Simulation summary

Within DFT-LDA, AuCN (aurous cyanide) [P6mm] (remark: doubtful) is found to have a hole mass (harmonic mean over directions) of 2.260 m_e.
C51H33Cl3O4S4 [P1] was studied in LMBJ (remark: doubtful), where its hole mass (harmonic mean over directions) equals 5.138 m_e.
C2H6Cd [P21/c] (+6.75% shear strain between [010] and [100]) was studied in r2SCAN+D3(BJ) (remark: doubtful), where its hole mass (harmonic mean over directions) equals 1.363 m_e.
Within rev-vdW-DF2, hexagonal Ge2Bi2Te5 [P-3m1] (-2.4% biaxial strain in the (0001) plane, other dimensions held) (remark: doubtful: the gap is so narrow that the bands may be inverted) is found to have a hole mass (harmonic mean over directions) of 0.056 m_e.
Within GGA-PBEsol, CsH3Cd2S2O10 [C2/m] is found to have a hole mass (harmonic mean over directions) of 2.321 m_e, a shear modulus (Hill average) of 19.49 GPa, a Young's modulus (Hill average) of 49.54 GPa, a Poisson's ratio (Hill average) of 0.271 and a longitudinal speed of sound in a polycrystal of 3.823 km/s.
Within GGA-PBEsol, CdNiC2O6 [R-3] (remark: doubtful) is found to have a hole mass (harmonic mean over directions) of 2.137 m_e.
Within r2SCAN+D3(BJ), CTe14 [R-3m] is found to have a hole mass (harmonic mean over directions) of 0.863 m_e and a median energy of the optical transitions of 2.458 eV.
Al4AsSb3 [R3m] was studied in TASK, where its hole mass (harmonic mean over directions) equals 0.250 m_e.
Within r²SCAN, SrScAlSe4 [P4/nbm] (remark: doubtful) is found to have a hole mass (harmonic mean over directions) of 1.428 m_e.
Within GFN1-xTB (tight binding), gamma-Si3N4 [Fd-3m] is found to have a hole mass (harmonic mean over directions) of 0.898 m_e.
LaTaO4 (lanthanum tantalate) [I41/a] (at 20 GPa) was studied in r²SCAN, where its hole mass (harmonic mean over directions) equals 2.067 m_e.
Within r2SCAN+D3(BJ), CB4Cl6O [R3m] (remark: doubtful: the result may have an error that comes from the set-up or the analysis) is found to have a hole mass (harmonic mean over directions) of 6.166 m_e.
Within r²SCAN, Te2O2SeS [Pm] (+2% biaxial strain in the (001) plane) is found to have a hole mass (harmonic mean over directions) of 0.820 m_e.
Within GGA-PBEsol, Ba4SnBr10 [I4/m] is found to have a hole mass (harmonic mean over directions) of 1.633 m_e.
InAlS2 [I-42d] was studied in mBJ+SOC, where its hole mass (harmonic mean over directions) equals 0.690 m_e.
ScAgMo2O8 [P-3m1] was studied in HSE (remark: doubtful), where its hole mass (harmonic mean over directions) equals 7.789 m_e.
Within r2SCAN+rVV10, SnGe6Se3Te4 [R3m] (+1.5% biaxial strain in the (0001) plane) (remark: doubtful: two programs disagree under rev-vdW-DF2) is found to have a hole mass (harmonic mean over directions) of 1.240 m_e.
C22H24S2 [P-1] was studied in optB88-vdW (remark: doubtful), where its hole mass (harmonic mean over directions) equals 4.271 m_e.
CdSnSeTe [P63mc] was studied in GLLB-SC, where its hole mass (harmonic mean over directions) equals 0.314 m_e.
Within WC, HfZrMo4O16 [C2] (remark: doubtful) is found to have a hole mass (harmonic mean over directions) of 2.112 m_e.
Within GGA-PBEsol, Sn2Cd2S3Se [Pmm2] is found to have a hole mass (harmonic mean over directions) of 0.714 m_e and a median energy of the optical transitions of 3.807 eV.
C20H8S2 [P21/c] was studied in AK13 (remark: doubtful), where its hole mass (harmonic mean over directions) equals 5.212 m_e.
BaSr2MgAs2O [I4mm] (on the lattice of BaSr2MgSb2O) was studied in GGA-PBEsol (remark: doubtful), where its hole mass (harmonic mean over directions) equals 0.388 m_e.
Within r2SCAN+D3(BJ), C7H5NS5 [P-1] (remark: doubtful: the cells may differ in a second way, such as a distortion that only some of them made, so their differences needn't come from the stated change) is found to have a hole mass (harmonic mean over directions) of 1.720 m_e.
Within GGA-PBEsol, Hg2BiSbO6 [R-3] is found to have a hole mass (harmonic mean over directions) of 1.040 m_e and a median energy of the optical transitions of 5.235 eV.
Within GGA-PBEsol, CdInBr3 [Pnma] is found to have a hole mass (harmonic mean over directions) of 1.620 m_e.
KYHfTiO6 [F-43m] (at 4 GPa) was studied in GGA-PBEsol (remark: doubtful), where its hole mass (harmonic mean over directions) equals 1.182 m_e.
SrTlO6Br [P312] was studied in optB88-vdW (remark: doubtful), where its hole mass (harmonic mean over directions) equals 4.967 m_e.
Within r²SCAN, SrSnO3 (strontium stannate) [Imma] (-1% biaxial strain in the (100) plane) (remark: doubtful) is found to have a hole mass (harmonic mean over directions) of 1.652 m_e.
Pb2HgS2Cl2 [C2/m] (+1% biaxial strain in the (001) plane) was studied in r²SCAN (remark: doubtful), where its hole mass (harmonic mean over directions) equals 2.570 m_e.
LaGaB2O6 [R-3] was studied in AM05 (remark: doubtful), where its hole mass (harmonic mean over directions) equals 3.220 m_e.
C6H12N3OP [R3m] (at 2 GPa) was studied in rVV10, where its hole mass (harmonic mean over directions) equals 1.950 m_e.